Computed values

## antipolar Pbca phase of HfO2, lattice-matched to the polar phase's (001) plane under +3% biaxial strain, in its own preferred orientation by energy
r2SCAN+rVV10 results
remark: not checked against measurements
pseudocubic lattice parameter, shortest axis: 4.874 Å
intermediate pseudocubic lattice parameter: 5.169 Å
longest pseudocubic lattice parameter: 5.388 Å

## NiMg2La (space group Cmcm), r2SCAN cell and atomic positions, with b > c > a
r2SCAN meta-GGA results
ρλ along the a axis at constant λ: 13.0 ×10⁻¹⁶ Ω m²
b-axis ρ₀λ figure of merit in the constant-mean-free-path approximation: 35.2 ×10⁻¹⁶ Ω m²
c-axis ρ₀λ figure of merit in the constant-mean-free-path approximation: 21.3 ×10⁻¹⁶ Ω m²
resistivity × mean free path (constant MFP, based on direction-averaged conductivity): 19.7 ×10⁻¹⁶ Ω m²

## gaseous IrCp(CO)(PH3), name: carbonyl(cyclopentadienyl)(phosphine)iridium
r2SCAN-D4//ωB97X-D3(BJ) results
remark: not checked against measurements; the ion is at best metastable
vertical detachment energy of the anion: 1.09 eV

## magnesium at the coincidence-lattice interface between the (111) face of Cu and the (0001) face of Ru, A = 0.72 nm² per solute, coincidence lattice of 13:12 surface meshes, azimuthal rotation 16.1°, Ru strained by -2.7% and -2.7%
r2SCAN meta-GGA results
remark: this method missed its lab check; an idealized interface, with no sites tried inside the Ru; the conductor would break within itself first
solute-induced change in the work of separation per solute atom in the Rice-Wang model, solute on the Ru side after fracture (negative = embrittling): -0.38 eV
ΔW_sep per unit area, solute staying with the Ru slab on separation: -0.08 J m-2

## cyclo[C(CC)CCCHCHCH] adsorbed on Ru(10-15)
RPBE//rev-vdW-DF2 results
remark: the same calculation in rev-vdW-DF2 missed its lab check
energy of formation from CH4(g) and H2(g): 10.70 eV

## β-Si3N4(0001) (6.0 NH2/nm², 6.0 NH/nm²), N atom (in C2H10HfN3; bonded to 2 C and Hf; accepting an H bond from N) of the adsorbed product of the step N-Hf(NH2)(NMe2)2* + NH3 → N-Hf(NH2)2(NMe2)* + HNMe2 (earlier: Hf(NMe2)4 binds at N-H and loses NMe2 as HNMe2, then NH3 replaces the grafted group's NMe2 with NH2, releasing HNMe2), adsorption density 0.67 nm⁻²
PBEsol ΔSCF on r2SCAN+rVV10 geometries results
remark: its lab check passed, but had no case like this; the product may have lower forms
EB(N 1s) (adsorbate-free surface E_vac = 0, calibrated to one experimental line): 401.43 eV
N 1s BE shift from the substrate signal: 0.88 eV

## HfO2 on SiO2 (both amorphous), Si atom (bonded to 3 O at 1.62 to 1.64 Å and 1 Si at 2.27 Å; 3.6 Å from the defect's centre; 1.4 Å into the amorphous SiO2 from the interface) at an O vacancy with added F (charge -1; 1.6 Å into the amorphous HfO2 from the interface) in a stack
HSE06 hybrid DFT results
remark: one small model of the interface; includes a wider rearrangement of the stack; atoms move off their sites
ground-state IAO charge of Si: 1.34 e

## rutile TiO2 with 2 Sc for Ti and 1 O vacancy in 8 formula units, lowest arrangement found, (001) film at -2% biaxial strain, space group Imm2, the ideal rutile cell's axes a ≤ b
DFT (PBEsol) results
remark: the same calculation in r2SCAN+rVV10 missed its lab check; r2SCAN+rVV10 missed a lab check of how strain shifts anatase's soft mode; undoped rutile TiO2 comes out much too soft
a-axis soft-mode frequency: 216 cm^-1
soft-mode wavenumber along b: 216 cm^-1
polar soft-mode frequency ωSM along c: 257 cm^-1
relative contribution of the soft mode to the lattice dielectric constant along a: 0.23
fraction of the b-axis ionic permittivity due to the soft mode: 0.23
relative weight of the soft mode in the phonon part of the permittivity (E ∥ c): 0.36

## Cp adsorbed on Ni/Si-terminated NiSi(010) (axes b < a < c)
rev-vdW-DF2 results
net atoms-in-molecules (AIM) charge of the adsorbate: -1.73 e
adsorption-induced work function change at a coverage of one adsorbate per 1.16 nm²: -0.66 eV
highest harmonic vibrational frequency of the adsorbate: 3088 cm^-1

## CdPt2Sr2 (space group Immm), r2SCAN-optimized geometry with lattice parameters a < b < c
r2SCAN + SOC + Boltzmann transport with a constant relaxation time results
remark: the same calculation in r2SCAN missed its lab check on Hall coefficients for a constant mean free path; a component's sign depends on the scattering that is assumed
low-field ordinary Hall constant at 295 K for a field applied along the a direction (positive if hole-like): 0.085 ×10⁻¹⁰ m³/C
weak-field ordinary Hall coefficient at 295 K with the magnetic field along the b axis: -1.89 ×10⁻¹⁰ m³/C
low-field ordinary Hall coefficient RH at 295 K for B ∥ c: -1.08 ×10⁻¹⁰ m³/C
directional mean of the ordinary Hall coefficient for ωcτ ≪ 1 at 295 K (RH < 0 for electrons): -0.964 ×10⁻¹⁰ m³/C

## SiMe3(NHSiMe3) adsorbed on Ir(111), with a quarter layer of O in fcc hollows (2×2), adsorbed without dissociation, 0.98/nm²
r2SCAN+rVV10 results
shortest H-Ir bond length between adsorbate and surface: 1.96 Å
closest H···O hydrogen-bonding contact, adsorbate N-H as donor: 2.08 Å
largest adsorption-induced change in C-H bond length: 0.039 Å
largest adsorption-induced change in Si-C bond length: 0.038 Å
largest adsorption-induced change in Si-N bond length: -0.016 Å

## non-crystalline Al2O3, reaction Al-O + H2S → Al-SH + H-O of one molecule with one Al-O bond, bond selected as typical, Al–O distance 1.82 Å, first shell of 5 O for the attacked Al and 3 Al for the leaving O, Al–O–Al angles involving the bond 118°, 132°
r2SCAN+rVV10 results
remark: barely checked against measurements; a learned potential made the glass; other bonds change too; probably about 0.2 eV too low, to judge by coupled cluster on molecules; the search is unsure in glasses with a metal; the attacked bond doesn't fully break; includes a lasting rearrangement of the glass
reaction barrier measured from the free molecule and the empty glass: 4.42 eV

## amorphous phase of In-Ga-Zn-O with 2:1:1 cation stoichiometry, Ga atom (bonded to 4 O; 2.77 Å from the defect) at an O vacancy (charge +2; the missing O was bonded to 1 In, 1 Ga and 2 Zn; nearest metals Zn at 1.9 Å, In at 2.4 Å, Zn at 2.8 Å, Ga at 2.8 Å and Ga at 3.6 Å)
r2SCAN meta-GGA results
remark: not checked against measurements; a learned potential made the glass; includes a lasting rearrangement of the glass; without the cell's charged background, about 0.2 eV higher per unit of positive charge; with the core hole its sign may differ
Ga 1s XPS binding energy shift (initial-state approximation) referenced to the mean of all Ga sites in the defect-free film: 0.59 eV
initial-state Ga 1s core-level binding energy shift relative to the same atom in the defect-free structure: 0.40 eV

## gas-phase dissociative ionization e⁻ + Ru(CO)2(CNMe) → Ru(CO)(CNMe) + CO⁺ + 2 e⁻, CNMe: methyl isocyanide
r2SCAN-D4//ωB97X-D3(BJ) results
remark: not checked against measurements; a ground state's spin is unsure
0 K thermochemical threshold energy: 15.84 eV

## gas-phase dissociative ionization e⁻ + ZrCp2Cl → ZrCpCl⁺ + Cp + 2 e⁻
B2GP-PLYP-D3(BJ)//ωB97X-D3(BJ) results
remark: not checked against measurements
0 K thermochemical threshold energy: 11.01 eV

## gas-phase dissociation Se(iPr)2 → Se(iPr) + iPr
r2SCAN-D4//ωB97X-D3(BJ) results
remark: not checked against measurements
bond dissociation energy at 0 K: 2.32 eV

## clean W(110) surface, surface W atom (bonded to H and 10 W; level with the adsorbate-free surface's top heavy atom; one of 4 alike) beside reacted H2S (split into S (on W) and 2 × H (on W)), adsorption density 0.88 nm⁻²
PBEsol ΔSCF on r2SCAN+rVV10 geometries results
remark: its lab check passed, but had no case like this; other products may be lower
W 4f7/2 binding energy (referenced to the Fermi level, calibrated to one measured line): 31.20 eV
W 4f7/2 BE shift from the substrate signal: -0.19 eV

## underdense amorphous InGaZnO4 of density 4.75 g/cm³, O atom (bonded to 4 Zn; 3.39 Å from the defect) at an O vacancy (charge 0; the missing O was bonded to 1 In and 3 Zn; nearest metals Zn at 1.6 Å, In at 1.6 Å, Zn at 2.3 Å, Zn at 3.0 Å and Zn at 3.1 Å)
LAK on r2SCAN geometries results
remark: such values missed their lab check; a learned potential made the glass; includes a lasting rearrangement of the glass
¹⁷O quadrupole coupling C_Q (eQV_zz/h): -2.17 MHz

## amorphous In-Ga oxide (In:Ga = 3:1), Ga atom (with a share of the trapped electrons; neighbours O at 1.85, 1.88 and 1.93 Å; nearest metal In at 2.56 Å; 4.25 Å from the defect) at interstitial H (charge -1; as a hydroxyl; nearest metals In at 2.7 Å, In at 2.7 Å, In at 2.7 Å, Ga at 2.8 Å and In at 3.2 Å)
LAK ΔSCF on r2SCAN geometries results
remark: not checked against measurements; a learned potential made the glass; metals trap two of the electrons, and in HSE06 such forms are almost never as stable as charge +1; includes a lasting rearrangement of the glass; without the cell's charged background, about 0.2 eV higher per unit of positive charge
ΔBE(Ga 2p) relative to the Ga mean in the defect-free film: -0.21 eV

## gas-phase dissociative electron attachment e⁻ + CoCl2(NCMe) → CoCl(NCMe)⁻ (rearranged) + Cl, NCMe: acetonitrile
r2SCAN-D4//ωB97X-D3(BJ) results
remark: not checked against measurements; a ground state's spin is unsure
0 K thermochemical threshold energy: 2.41 eV

## amorphous TiO2 with 4.1 OH/nm², reaction [C6H6N]* + MoO2Cl2 → Cl* + [C6H6N]MoO2Cl at a full inhibitor layer of aniline (bound by aniline + OH* → C6H6N* + H2O; 2.7 per nm²), less one molecule per cell,, cell footprint 1.46 nm²
HSE06-D3(BJ)//r2SCAN+rVV10 results
remark: not checked against measurements; one patch of a glass that a learned potential made; the separated products may be too high
reaction energy from the separated reactants to the separated products: -0.29 eV

## SnAuLi2 (space group F-43m), structure optimized with r2SCAN
r2SCAN + Boltzmann transport with a constant mean free path results
remark: not checked against measurements
transverse orbital magnetoresistance Δρ/ρ at Bλ = 100 T nm (averaged over three axes): 0.67 %
transverse orbital magnetoresistance Δρ/ρ at Bλ = 1000 T nm (averaged over three axes): 22 %
three-axis-averaged longitudinal orbital magnetoresistance at Bλ = 100 T·nm: 0.70 %
three-axis-averaged longitudinal orbital magnetoresistance at Bλ = 1000 T·nm: 18 %

## Rh2YSi2 (space group I4/mmm)
HSE06 hybrid DFT results
remark: not checked against measurements
total Fermi surface area, summed over both spins: 18.6 Å⁻²
average carrier speed at the Fermi level: 7.29 ×10⁵ m/s
density of states at the Fermi level: 0.355 states/(eV atom)

## aluminum nitride, complex formed by Al-site Zr and H in an interstitial position, ground-state structure at each charge state q
HSE06 hybrid DFT results
remark: not checked against measurements
ΔV_rel (q = -1, EF = EV): 13.1 Å3
relaxation volume (charge state -1, electron reservoir at the CBM): 6.1 Å3
linear strain dependence of the formation energy under in-plane biaxial tension on (001), defect charge -1, Fermi level pinned at the valence band edge: -423 meV/%
strain derivative of the defect formation energy for uniaxial stress along [100] (tensile strain positive), charge state -1, EF at the VBM, minimum over defect orientations: -156 meV/%
max ∂E_form/∂ε for [100] uniaxial stress, tension positive, maximum taken over orientations, charge state q = -1, εF = VBM: -137 meV/%

## rhodium aluminide (space group Pm-3m), suspended (111)-oriented film, 1.12 nm in thickness,, 13-layer slab, Al-terminated on both sides
RPBE on rescaled r2SCAN geometries results
density of states at the Fermi level: 0.500 states/(eV atom)

## gas-phase dissociative electron attachment e⁻ + GeCl2(NEtMe) → GeCl(NEtMe)⁻ + Cl
ωB97M-V//ωB97X-D3(BJ) results
remark: not checked against measurements
0 K thermochemical threshold energy: 1.41 eV

## the gas-phase addition MoO2I2 + N2H4 → MoO(NH2NH)(OH)I2
PBE0-D3(BJ)//ωB97X-D3(BJ) results
remark: not checked against measurements
enthalpy of activation at 298 K (singlet pathway, from separated reactants): 41.7 kJ/mol

## product complex for MoOF4 + Si(NH2)4 → MoO(NH2)F3 + SiF(NH2)3 in the gas phase, singlet; second reactant: a molecular model of an amino group; surface modeled: silicon nitride
ωB97X-D3(BJ) results
Si–F separation for the bond created by the reaction: 1.62 Å
MBO(Si–F) for the bond formed during the reaction: 1.04

## gas-phase dissociative ionization e⁻ + InHMeCl → InHCl + CH3⁺ + 2 e⁻
r2SCAN-D4//ωB97X-D3(BJ) results
remark: not checked against measurements
0 K thermochemical threshold energy: 12.56 eV

## the reaction TaCl2* + H* → TaCl* + HCl* on N-terminated ε-TaN(10-11)
rev-vdW-DF2 results
remark: this method missed its lab check; freeing the products takes more than this barrier; probably too high; only an estimate, as no saddle converged; a reactant or product has no intact minimum
ETS − EIS, with the reactants adsorbed separately as the initial state: 2.96 eV

## initially bare InP(110), after adsorbing 5.4 Cl per nm², 1.47 nm² cell
r2SCAN+rVV10 results
remark: a rebuilt layer, which a real surface needn't reach; this method missed its lab check on level shifts
vacuum-level shift ΔE_vac from the unmodified surface, with the slab-interior potential as reference: 1.50 eV

## pair of (001) TiN electrodes separated by amorphous HfO2 and amorphous SiO2 (stack enriched in O by 1.7 atoms/nm²), O atom (bonded to 3 Hf at 2.05 to 2.25 Å; 2.8 Å from the defect's centre; 4.3 Å into the amorphous HfO2 from the electrode's outer plane) at N on O's site (2.0 Å into the amorphous HfO2 from the electrode's outer plane) in a stack
r2SCAN ΔSCF results
remark: atoms' shifts narrowly missed their lab check; one small model of the interface; the shift's zero is unsure by a few tenths of an eV
O 1s CLS vs. the mean BE 3–5.5 Å from the metal in defect-free a-HfO2: -0.12 eV